{"compound": "hydroxylated anatase TiO2(001), with 4.7 terminal OH per nm²", "system": "surface O atom (bonded to H and 2 Ti; 1.1 Å below the adsorbate-free surface's top heavy atom) beside reacted MoF6 (split into F5MoO (with O from the slab, on Ti) and F (on Ti)), coverage 0.78 per nm²", "method": "r2SCAN on r2SCAN+rVV10 geometries", "remark": "the real surface's full reconstruction is left out; other products may be lower", "ground-state q_Bader(O) [e]": -1.26, "Q_Bader of O (final state, incl. core-hole charge) [e]": -0.81}
{"compound": "the gas-phase dissociative electron attachment e⁻ + SiH3(NCO) → SiH2(NCO)⁻ + H", "method": "ωB97M-V//ωB97X-D3(BJ)", "remark": "not checked against measurements", "Eth (thermochemical, 0 K) [eV]": 1.98}
{"compound": "Ge-alloyed polar Pca2₁ Hf0.5Zr0.5O2 with Ge on 6.25% of cation sites", "system": "no applied stress, one SQS realization with cell contents Hf15Zr15Ge2O64", "method": "HSE06 on r2SCAN+rVV10 geometries", "remark": "not checked against measurements", "calculated bandgap energy (counting any defect levels) [eV]": 5.55}
{"compound": "layer of O adatoms on C54-TiSi2(131) with Si/Ti termination (lattice constants a < b < c)", "system": "cell cross-section 1.11 nm^2", "method": "optB88-vdW//rev-vdW-DF2", "remark": "not checked against measurements; the surface itself rearranges; at best metastable in rev-vdW-DF2; may be far too high, as forms that rebuild the surface were set aside", "average formation energy per adsorbate at a coverage of 16.3 nm⁻², relative to gas-phase O2 [eV]": -3.99}